First-principles data

| crystal | symmetry | case | method | remark | result |
|---|---|---|---|---|---|
| monoclinic ZrO2 | P21/c | Ir on Zr's site, net spin 1 μB at charge -2 and 0 μB at charge -3 | DD-r²SCAN | one charge is never the lowest (negative U); such values missed their lab check | reorganization energy in charge state -2, from the optimized geometry of charge state -3 0.89 eV; Huang–Rhys factor S for relaxation in charge state -2 from the geometry of charge state -3 27; ħω_eff, charge state q = -2, along the -2/-3 configuration coordinate 26 meV; reorganization energy in charge state -3, from the optimized geometry of charge state -2 0.97 eV; Huang–Rhys factor S for relaxation in charge state -3 from the geometry of charge state -2 26; ħω_eff, charge state q = -3, along the -2/-3 configuration coordinate 31 meV |
| MgO | Fm-3m | Tc on Mg's site, net spin 1 μB at charge 0 and 0 μB at charge -1 | HSE06 | such values missed their lab check | reorganization energy in charge state 0, from the optimized geometry of charge state -1 1.18 eV; Huang–Rhys factor S for relaxation in charge state 0 from the geometry of charge state -1 15; ħω_eff, charge state q = 0, along the 0/-1 configuration coordinate 73 meV; reorganization energy in charge state -1, from the optimized geometry of charge state 0 1.20 eV; Huang–Rhys factor S for relaxation in charge state -1 from the geometry of charge state 0 16; ħω_eff, charge state q = -1, along the 0/-1 configuration coordinate 72 meV |
| corundum (Al2O3) | - | niobium-for-aluminum substitution, μ_tot(q = +2) = 0 μB, μ_tot(q = +1) = 1 μB | HSE06 | such values missed their lab check | reorganization energy in charge state +2, from the optimized geometry of charge state +1 1.21 eV; Huang–Rhys factor S for relaxation in charge state +2 from the geometry of charge state +1 15; ħω_eff, charge state q = +2, along the +2/+1 configuration coordinate 74 meV; reorganization energy in charge state +1, from the optimized geometry of charge state +2 1.24 eV; Huang–Rhys factor S for relaxation in charge state +1 from the geometry of charge state +2 15; ħω_eff, charge state q = +1, along the +2/+1 configuration coordinate 73 meV |
| m-HfO2 | - | vacancy–nitrogen defect pair (Va_{O}–N_{O}), first O site 4-coordinate by Hf, mean 2.20 Å, second O site 4-coordinate by Hf, mean 2.20 Å, spin-only moments 0 μB (charge -1) and 1 μB (charge -2), charge -2 in a higher-lying local minimum | DD-r²SCAN | the pair isn't bound at some charges; from an extrapolated curve; such values missed their lab check | reorganization energy in charge state -2, from the optimized geometry of charge state -1 0.74 eV; Huang–Rhys factor S for relaxation in charge state -2 from the geometry of charge state -1 19 |
| zinc-blende GaAs | F-43m | C on As's site next to a vacancy of Ga, net spin 0 μB at charge 0 and 1 μB at charge -1, in a metastable form at charge -1 | HISS | the same atoms are lower as another defect; the pair isn't bound at some charges; such values missed their lab check | reorganization energy in charge state 0, from the optimized geometry of charge state -1 0.44 eV; Huang–Rhys factor S for relaxation in charge state 0 from the geometry of charge state -1 33; ħω_eff, charge state q = 0, along the 0/-1 configuration coordinate 13 meV; reorganization energy in charge state -1, from the optimized geometry of charge state 0 0.49 eV; Huang–Rhys factor S for relaxation in charge state -1 from the geometry of charge state 0 36; ħω_eff, charge state q = -1, along the 0/-1 configuration coordinate 14 meV |
| Cu2O | Pn-3m | magnesium-for-copper substitution, spin magnetic moments of 1 and 0 μB in charge states 0 and -1, respectively, metastable in charge state 0 | HSE06 | such values missed their lab check | reorganization energy in charge state 0, from the optimized geometry of charge state -1 0.19 eV; Huang–Rhys factor S for relaxation in charge state 0 from the geometry of charge state -1 15; ħω_eff, charge state q = 0, along the 0/-1 configuration coordinate 11 meV; reorganization energy in charge state -1, from the optimized geometry of charge state 0 0.19 eV; Huang–Rhys factor S for relaxation in charge state -1 from the geometry of charge state 0 13; ħω_eff, charge state q = -1, along the 0/-1 configuration coordinate 12 meV |
| HfZrO4 | Pc | hydrogen–carbon defect pair (H_{i}–C_{O}), 2Hf+2Zr-coordinated O site (mean 2.19 Å), net spin polarization 1 μB in the 0 charge state and 0 μB in the -1 charge state, 0 state taken in its metastable configuration | DD-r²SCAN | one charge is never the lowest (negative U); such values missed their lab check | reorganization energy in charge state 0, from the optimized geometry of charge state -1 1.05 eV; Huang–Rhys factor S for relaxation in charge state 0 from the geometry of charge state -1 29; ħω_eff, charge state q = 0, along the 0/-1 configuration coordinate 30 meV; reorganization energy in charge state -1, from the optimized geometry of charge state 0 1.11 eV; Huang–Rhys factor S for relaxation in charge state -1 from the geometry of charge state 0 30; ħω_eff, charge state q = -1, along the 0/-1 configuration coordinate 31 meV |
| wurtzite AlN | P63mc | Si on Al's site next to a vacancy of N, net spin 0 μB at charge -2 and 1 μB at charge -3 | HISS | one charge is never the lowest (negative U); such values missed their lab check | reorganization energy in charge state -2, from the optimized geometry of charge state -3 1.13 eV; reorganization energy in charge state -3, from the optimized geometry of charge state -2 1.33 eV |
| 4H-SiC | P6_3mc | vacancy–fluorine defect pair (Va_{C}–F_{C}), C_k–C_k site pair, M(q = +3) = 0 μ_B, M(q = +2) = 1 μ_B, with the q = +3 state metastable | HSE06 | such values missed their lab check | reorganization energy in charge state +3, from the optimized geometry of charge state +2 0.55 eV; Huang–Rhys factor S for relaxation in charge state +3 from the geometry of charge state +2 12; ħω_eff, charge state q = +3, along the +3/+2 configuration coordinate 40 meV; reorganization energy in charge state +2, from the optimized geometry of charge state +3 0.58 eV; Huang–Rhys factor S for relaxation in charge state +2 from the geometry of charge state +3 12; ħω_eff, charge state q = +2, along the +3/+2 configuration coordinate 44 meV |
| Si | - | indium–gallium defect pair (In_{Si}–Ga_{Si}), μ_tot(q = 0) = 0 μB, μ_tot(q = -1) = 1 μB | HSE06 | such values missed their lab check | reorganization energy in charge state 0, from the optimized geometry of charge state -1 0.20 eV; Huang–Rhys factor S for relaxation in charge state 0 from the geometry of charge state -1 12; ħω_eff, charge state q = 0, along the 0/-1 configuration coordinate 16 meV; reorganization energy in charge state -1, from the optimized geometry of charge state 0 0.24 eV; Huang–Rhys factor S for relaxation in charge state -1 from the geometry of charge state 0 12; ħω_eff, charge state q = -1, along the 0/-1 configuration coordinate 21 meV |
| GaP | - | rhodium-for-gallium substitution, μ_tot(q = -1) = 3 μB, μ_tot(q = -2) = 2 μB | r2SCAN | such values missed their lab check | reorganization energy in charge state -1, from the optimized geometry of charge state -2 0.18 eV; Huang–Rhys factor S for relaxation in charge state -1 from the geometry of charge state -2 9.8; ħω_eff, charge state q = -1, along the -1/-2 configuration coordinate 17 meV; reorganization energy in charge state -2, from the optimized geometry of charge state -1 0.17 eV; Huang–Rhys factor S for relaxation in charge state -2 from the geometry of charge state -1 9.5; ħω_eff, charge state q = -2, along the -1/-2 configuration coordinate 17 meV |
| rutile SnO2 | P42/mnm | Re on Sn's site, net spin 0 μB at charge +3 and 1 μB at charge +2 | HISS | such values missed their lab check | reorganization energy in charge state +3, from the optimized geometry of charge state +2 1.02 eV; Huang–Rhys factor S for relaxation in charge state +3 from the geometry of charge state +2 26; ħω_eff, charge state q = +3, along the +3/+2 configuration coordinate 33 meV; reorganization energy in charge state +2, from the optimized geometry of charge state +3 1.06 eV; Huang–Rhys factor S for relaxation in charge state +2 from the geometry of charge state +3 27; ħω_eff, charge state q = +2, along the +3/+2 configuration coordinate 34 meV |